Within r2SCAN meta-GGA, rhombohedral Ni₂SSe₂ in R3̄m (at 6 GPa) is found to have a density of states within about 0.2 eV of the Fermi level of 0.577 states/eV per atom.
Sb2Ga2SSe5 in P-3m1 (+1% uniaxial strain along [11-20], other dimensions held) was studied in r²SCAN+D3(BJ), where its density of states within about 0.2 eV of the Fermi level equals 0.141 states/eV per atom, its energy relative to the unstrained cell equals 0.684 meV/atom and its uniaxial stress, positive in tension equals 0.956 GPa.